First-principles data

Within r2SCAN meta-GGA, rhombohedral Mg₅PbSSe₅ (#146) is found to have a bulk modulus B_0 of 45 GPa.
Within DFT (PBEsol), tetragonal ordered Si₀.₅Sn₀.₅ (#82) (+0.8% biaxial strain in the (001) plane) is found to have a direction-averaged hole mass m_h (harmonic mean) of 0.096 m₀, a strain energy of 1.078 meV atom⁻¹ and a mean in-plane stress (negative in compression) of 0.811 GPa.